DFT results

HBr surface species on C54-TiSi$_{2}$(131) with Si and Ti in the outermost layer (axis lengths a < b < c) / rev-vdW-DF2 (remark: some starts fell apart, so it may be short-lived) / shortest bond from adsorbate Br to surface Ti: 2.89 Å / Br-H bond length within the adsorbate: 1.46 Å